{"formula": "Nb1 S2 Se2 Sn1", "sg": "#12", "xc": "HSEsol", "calculated band-gap energy [eV]": 0.0}
{"formula": "NbMnAs", "sg": "P-62m", "xc": "hybrid DFT (HSE06)", "remark": "not the ground state", "calculated band-gap energy [eV]": 0.0}
{"formula": "WCo2Pt", "sg": "I-4m2", "case": "(100) surface, 7.3 Å film", "xc": "hybrid DFT (HSE06)", "calculated band-gap energy [eV]": 0.0}
{"formula": "Cu1 Pt3", "sg": "#166", "case": "(10-10) surface plane, 5.5 Å slab", "xc": "hybrid DFT (HSE06)", "calculated band-gap energy [eV]": 0.0}
{"formula": "Fe2Pt5Ni3", "sg": "P4/mmm", "xc": "hybrid DFT (HSE06)", "calculated band-gap energy [eV]": 0.0}
{"formula": "HgSe", "sg": "Cmc21", "xc": "PBE0", "calculated band-gap energy [eV]": 0.4, "lab value": "HgSe (F-43m): band gap = 0.0 eV (zero-gap material)"}
{"formula": "Bi2 Sb4 Se1 Te8", "sg": "#12", "case": "2D form, 1-layer", "xc": "HSEsol", "calculated band-gap energy [eV]": 1.0}
{"formula": "Mg2AuAg", "case": "(110) film, about 9 Å thick, with Cu for the outermost Ag", "xc": "hybrid DFT (HSE06)", "calculated band-gap energy [eV]": 0.0}
{"formula": "Zr2PtNi2", "sg": "P4/mbm", "case": "(100) surface, 3.4 Å film", "xc": "DFT (r2SCAN)", "calculated band-gap energy [eV]": 0.0}
{"formula": "Co6 Cu1 Ti5", "sg": "#71", "case": "(001) surface plane, 12.1 Å slab", "xc": "DFT (r2SCAN)", "calculated band-gap energy [eV]": 0.0}
{"formula": "BaMg2AuZn", "sg": "I4mm", "xc": "DFT-PBEsol", "calculated band-gap energy [eV]": 0.0}
{"formula": "Ag6 O8 S1 Sn1", "sg": "#141", "xc": "hybrid DFT (HSE06)", "calculated band-gap energy [eV]": 0.5}
{"formula": "Cu4 Hf1 Zn4", "sg": "#139", "xc": "N12", "calculated band-gap energy [eV]": 0.0}
{"formula": "F1 Hf1 S2 Tl1", "sg": "#11", "case": "(100) surface plane, 15.0 Å slab", "xc": "HISS+SOC", "calculated band-gap energy [eV]": 2.7}
{"formula": "Ag4 Ca1 P2", "sg": "#136", "xc": "v2-sregTM", "calculated band-gap energy [eV]": 0.0}
{"formula": "Lu1 Mg1 N1 O1", "sg": "#123", "xc": "HISS", "calculated band-gap energy [eV]": 2.7}
{"formula": "FeCoNi3", "sg": "R3m", "case": "(11-20) surface, 6.1 Å film", "xc": "DFT (LDA)", "calculated band-gap energy [eV]": 0.0}
{"formula": "Ag2 Al1 F5", "sg": "#107", "xc": "hybrid DFT (HSE06)", "calculated band-gap energy [eV]": 3.2}
{"formula": "Ca3 Ge2 La1", "sg": "#26", "case": "(110) surface plane, 12.7 Å slab", "xc": "hybrid DFT (HSE06)", "calculated band-gap energy [eV]": 0.0}
{"formula": "Au2 Nb2 Rh1", "sg": "#71", "case": "(001) surface plane, 14.3 Å slab", "xc": "hybrid DFT (HSE06)", "calculated band-gap energy [eV]": 0.0}
{"formula": "La4 N4 Pd1 Pt1", "sg": "#65", "xc": "DFT-PBEsol", "calculated band-gap energy [eV]": 0.0}
{"formula": "Al3 As1 Ga1 N3", "sg": "#156", "case": "(11-20) surface plane, 8.2 Å slab", "xc": "rev-vdW-DF2", "calculated band-gap energy [eV]": 0.2}
{"formula": "Pb4SnTe5", "sg": "I4/mmm", "case": "(100) surface, 9.1 Å film", "xc": "HSE03", "calculated band-gap energy [eV]": 1.0, "lab value": "Pb0.8Sn0.2Te (alloy, Fm-3m): band gap = 0.21 eV (300 K, p-type, electrolyte contact, near-surface region, capacitance-voltage extrapolation)"}
{"formula": "Ge2 Ni1 Pd2 Ru1", "sg": "#137", "case": "(100) surface plane, 5.5 Å slab", "xc": "DFT-PBEsol", "calculated band-gap energy [eV]": 0.0}